First-principles data

Q: What does HSE06 give for PdAuIn2 (space group Fm-3m)?
A: The N(E) within ~0.2 eV of EF is 0.195 states/eV per atom and the average electron speed at the Fermi level is 14.27 10⁵ m/s.

Q: What does PBEsol give for ordered Mg0.5Zn0.5O (space group Cmmm) (+0.75% (001) biaxial strain)?
A: The lowest zone-center optical phonon frequency (negative if imaginary) is 67.52 cm^-1, the Tr(κL)/3 at 300 K is 26.86 W m⁻¹ K⁻¹ and the isotopically pure lattice thermal conductivity κ_pure at 300 K, averaged over x, y and z is 28.47 W m⁻¹ K⁻¹.

Task: estimate the BEEF-vdW result for ordered PtSe1.5Te0.5 (space group P3m1).
Answer: cell volume per atom 23.7 A^3/atom

Task: estimate the PET-OMat-S (machine-learned potential) result for NiAlSb (space group F-43m).
Answer: bulk modulus B 98 GPa

Q: What does AM05 give for ordered Mg0.5Hg0.5Te (space group Pmn2_1) (remark: without LO-TO splitting)?
A: The highest optical phonon frequency at Γ is 230 cm^-1.

Q: What does r2SCAN give for Si3Se4 (space group C2/m)?
A: The crystallographic density Dx is 4.493 g cm⁻³, the average nearest-neighbor distance ⟨dNN⟩ is 2.550 Å, the lattice constant a is 14.24 Å, the unit-cell parameter b is 3.630 Å, the c-axis length is 6.374 Å and the β (conventional cell) is 116.2 °.

Task: estimate the HSE06 result for the Li-Zr-Ir-Sn compound LiZrIrSn (space group F-43m).
Answer: computed electronic band gap 2.22 eV

Task: estimate the PET-OMat-S (machine-learned potential) result for sodium silver indium selenide (Na2AgInSe2) (space group P-6m2).
Answer: heat of formation -0.48 eV atom⁻¹

Q: What does r2SCAN give for AlPS2Se2 (space group P1)?
A: The computed electronic band gap is 2.08 eV.

Task: estimate the r2SCAN result for La2Co2GeSi (space group P4mm).
Answer: magnetization M 0.17 Bohr magnetons per atom

Task: estimate the SCAN0 result for ordered In0.25Al0.75P0.75As0.25 (space group R3m).
Answer: computed smallest valence-to-conduction band gap at the same k-point 3.627 eV

Q: What does MACE-MPA-0+D3(BJ) (machine-learned potential) give for gallium vanadate (GaVO4) (space group I-4)?
A: The lowest zone-center optical phonon frequency (negative if imaginary) is 78.24 cm^-1.

Task: estimate the EAM (force field) result for the Ta-Ni compound Ta4Ni3 (space group P6/mmm).
Answer: bulk modulus B 146 GPa

Task: estimate the HSE06 result for B2 PdCu (-1% (111) biaxial strain).
Answer: lowest zone-center optical phonon frequency (negative if imaginary) 203.5 cm^-1

Q: What does PET-OMat-S (machine-learned potential) give for the Y-Au-In compound YAu4In (space group Cmmm) (remark: without LO-TO splitting)?
A: The highest optical phonon frequency at Γ is 165 cm^-1.

Q: What does PET-MAD-S 1.6 (machine-learned potential) give for the Hf-Ti-Zr-Ag compound Hf2TiZr6Ag3 (space group Cmmm)?
A: The shear modulus (VRH average) is 31.63 GPa, the Young's modulus (Voigt–Reuss–Hill average) is 84.99 GPa, the max. Γ phonon freq. (computed cell) is 176.2 cm^-1, the excess enthalpy over a mechanical mixture of P4/mmm HfZr2Ag and P4/mmm TiZr2Ag is 8.888 meV/atom, the Voigt-Reuss-Hill Poisson ratio ν_VRH is 0.344 and the longitudinal sound velocity vl (polycrystalline) is 3.997 km/s.

Q: What does TPSS give for rock-salt InSe (space group Fm-3m) (+1.5% biaxial strain in the (001) plane) (remark: doubtful: the k-mesh, or the interpolation on it, may be too coarse)?
A: The strain energy Es is 2.811 meV/atom and the half-trace of the in-plane stress tensor (compression negative) is 0.799 GPa.

Q: What does r2SCAN give for the Sc-Ir-Fe-Ga compound ScIrFeGa (space group F-43m)?
A: The heat of formation is -0.42 eV atom⁻¹.

Task: estimate the rVV10 result for molybdenum tin sulfide (Mo2SnS6) (space group P-3m1) (with the lattice vectors of Hf2SnS6).
Answer: lowest zone-center optical phonon frequency (negative if imaginary) 16.57 cm^-1

Task: estimate the HSE12s result for rutile vanadium dioxide (at 10 GPa).
Answer: lowest zone-center optical phonon frequency (negative if imaginary) -51.19 cm^-1

Task: estimate the r2SCAN result for Ca2YS3 (space group P-3m1) (+3% uniaxial strain along [0001]).
Answer: lowest zone-center optical phonon frequency (negative if imaginary) 113.8 cm^-1

Q: What does HSE06 give for In2GaAs2Sb (space group Cm) (remark: doubtful: it includes the strain energy of another functional's geometry)?
A: The heat of formation is -0.31 eV atom⁻¹.

Q: What does r²SCAN+rVV10 give for hafnium zirconium platinum selenide (HfZrPtSe6) (space group P3m1) (-0.5% (0001) biaxial strain)?
A: The lowest zone-center optical phonon frequency (negative if imaginary) is 19.79 cm^-1.

Q: What does sX-LDA give for Zn3SSeTe (space group Imm2)?
A: The computed smallest valence-to-conduction band gap at the same k-point is 1.847 eV.